Simulation summary

| Compound | System | Functional | Remark | Base-10 logarithm of the per-site net rate in s⁻¹ at 150 °C, assuming no competing reactions | Base-10 logarithm of the per-site net rate in s⁻¹ at 250 °C, assuming no competing reactions | Base-10 logarithm of the per-site net rate in s⁻¹ at 350 °C, assuming no competing reactions | Base-10 logarithm of the per-site net rate in s⁻¹ at 450 °C, assuming no competing reactions |
|---|---|---|---|---|---|---|---|
| SiOCH modeled as methylated amorphous SiO2 with 2.8 Si-CH3 and 1.4 OH groups per nm², following O-H* + MoO2Br2 → O-MoO2Br* + HBr | reaction MoO2Br* + H2 → MoHOBr(OH)*, supercell area 1.45 nm², p_gas = 10 Pa | transition-state theory on r2SCAN+rVV10 | not checked against measurements; one patch of a glass that a learned potential made; the product can fall back, so it assumes a further step that takes 1 s; the slab may have a lower form; with estimated vibrations | -18.3 | -17.0 | -16.1 | -15.5 |